Computed values

With PBEsol+D3(BJ), we obtain for AlNaK2H6 (space group Fm-3m) a ΔE_f of -0.33 eV/atom.

Calculations on Mg3SbAs (space group C2/m) with PBE+D3(BJ) yield a ΔE_f of -0.44 eV/atom.

Calculations on NbSi2C3 (space group Cmc21) with DFT (PBE) yield a ΔE_f of 0.00 eV/atom.

Calculations on ScMg3 (space group P63/mmc) with PET-MAD-S 1.6 (machine-learned potential) yield a ΔE_f of -0.03 eV/atom.